{"compound": "zinc blende cadmium telluride", "system": "phosphorus–hydrogen complex (P_Te–Hᵢ)", "method": "hybrid DFT (HSE06)", "E_b (isolated defects minus complex) for P_Te⁻ + Hᵢ⁺ ⇌ (P_Te–Hᵢ)⁰ [eV]": 1.32}